Simulation summary

| crystal | case | functional | remark | result |
|---|---|---|---|---|
| gaseous SbPh3 | - | PBE0-D3(BJ) | - | molecular dipole moment 1.03 D; ε_HOMO -6.47 eV; theoretical HOMO–LUMO gap 5.74 eV; zero point energy 714.3 kJ/mol; standard molar entropy S°_m(298 K) 547 J/(mol K); harmonic frequency of the mode with the highest IR intensity 721 cm⁻¹ |
| helium–aluminum neutral-atom pair in isolation | lowest electronic state found, positive if the Al end is positive | scalar-relativistic r2SCAN | - | electric dipole moment at an internuclear distance of 2 Å -1.03 D; electric dipole moment at an internuclear distance of 2.2 Å -0.72 D; electric dipole moment at an internuclear distance of 2.4 Å -0.49 D; electric dipole moment at an internuclear distance of 2.6 Å -0.33 D; electric dipole moment at an internuclear distance of 2.8 Å -0.22 D |
| gaseous Sn(dmamp)2 | dmamp: 1-dimethylamino-2-methyl-2-propoxo | PBE0-D3(BJ) | - | molecular dipole moment 0.77 D; ε_HOMO -5.56 eV; theoretical HOMO–LUMO gap 5.34 eV; zero point energy 1050.7 kJ/mol; standard molar entropy S°_m(298 K) 623 J/(mol K); harmonic frequency of the mode with the highest IR intensity 3003 cm⁻¹ |
| gaseous SnH2(iPr) | name: dihydrido(isopropyl)tin | ωB97M-V without VV10//ωB97X-D3(BJ) | - | electric dipole moment 1.10 D |
| gaseous [Ti(CF3)4]2 | - | PBE0-D3(BJ) | a species has a lower, rearranged form | molecular dipole moment 0.68 D; ε_HOMO -8.89 eV; theoretical HOMO–LUMO gap 5.64 eV; zero point energy 288.1 kJ/mol; standard molar entropy S°_m(298 K) 891 J/(mol K); harmonic frequency of the mode with the highest IR intensity 1261 cm⁻¹ |
| gaseous IrHCl2(CO)2 | - | ωB97X-D3(BJ) | - | electric dipole moment 5.19 D |
| gaseous Al(hmds)(C7H13N)H2 (C7H13N has SMILES C1CN2CCC1CC2) | from the crystal with space group P21/c, 4 formula units per primitive cell, hypothetical packing copied from the Ga analogue | rev-vdW-DF2 | - | electric dipole moment 6.04 D; mean r(Al–N) 1.959 Å |
| cesium–tungsten neutral-atom pair in isolation | lowest electronic state found, positive if the W end is positive | scalar-relativistic r2SCAN | - | electric dipole moment at an internuclear distance of 1.5 Å -0.69 D; electric dipole moment at an internuclear distance of 1.6 Å -0.87 D; electric dipole moment at an internuclear distance of 1.8 Å -1.25 D; electric dipole moment at an internuclear distance of 2 Å -5.70 D; electric dipole moment at an internuclear distance of 2.2 Å -6.04 D; electric dipole moment at an internuclear distance of 2.4 Å -6.57 D |
| gaseous IrH(CH3O)(acac) | acac: acetylacetonate | ωB97X-D3(BJ) | - | electric dipole moment 5.16 D |
| gaseous GeH3(NEt2) | - | PBE0-D3(BJ) | - | molecular dipole moment 0.65 D; ε_HOMO -6.12 eV; theoretical HOMO–LUMO gap 5.89 eV; zero point energy 426.0 kJ/mol; standard molar entropy S°_m(298 K) 396 J/(mol K); harmonic frequency of the mode with the highest IR intensity 2156 cm⁻¹ |
| boron–lanthanum neutral-atom pair in isolation | lowest electronic state found, positive if the La end is positive | scalar-relativistic r2SCAN | - | electric dipole moment at an internuclear distance of 0.45 Å 4.47 D; electric dipole moment at an internuclear distance of 0.5 Å 3.01 D; electric dipole moment at an internuclear distance of 0.6 Å 1.16 D; electric dipole moment at an internuclear distance of 0.7 Å -0.26 D; electric dipole moment at an internuclear distance of 0.8 Å 1.51 D; electric dipole moment at an internuclear distance of 0.9 Å 3.24 D |
| gallium–lutetium neutral-atom pair in isolation | lowest electronic state found, positive if the Lu end is positive | scalar-relativistic r2SCAN | - | electric dipole moment at an internuclear distance of 1.4 Å 6.37 D; electric dipole moment at an internuclear distance of 1.5 Å 2.74 D; electric dipole moment at an internuclear distance of 1.6 Å 2.67 D; electric dipole moment at an internuclear distance of 1.8 Å 2.72 D; electric dipole moment at an internuclear distance of 2 Å 0.92 D; electric dipole moment at an internuclear distance of 2.2 Å 1.46 D |
| gaseous AuMe(NH3) | - | PBE0-D3(BJ) | - | molecular dipole moment 5.61 D; ε_HOMO -6.26 eV; theoretical HOMO–LUMO gap 5.38 eV; zero point energy 195.6 kJ/mol; standard molar entropy S°_m(298 K) 316 J/(mol K); harmonic frequency of the mode with the highest IR intensity 1192 cm⁻¹ |
| gaseous Ti(N(CH3)2)3Cp | - | PBE0-D3(BJ) | - | μ 0.32 D; ε_HOMO -5.57 eV; theoretical HOMO-LUMO gap 4.80 eV; zero-point vibration energy 867.4 kJ/mol; S° at 298 K 587 J/(mol K) |
| krypton–tellurium neutral-atom pair in isolation | lowest electronic state found, positive if the Te end is positive | scalar-relativistic r2SCAN | - | electric dipole moment at an internuclear distance of 0.3 Å -2.94 D; electric dipole moment at an internuclear distance of 0.35 Å -4.03 D; electric dipole moment at an internuclear distance of 0.4 Å -2.94 D; electric dipole moment at an internuclear distance of 0.45 Å 0.09 D; electric dipole moment at an internuclear distance of 0.5 Å -0.26 D; electric dipole moment at an internuclear distance of 0.6 Å -2.04 D |
| gaseous 4-NCC6H4NH2 | name: 4-aminobenzonitrile | ωB97M-V without VV10//ωB97X-D3(BJ) | - | electric dipole moment 6.67 D; static isotropic electronic polarizability α_iso 14.9 Å³ |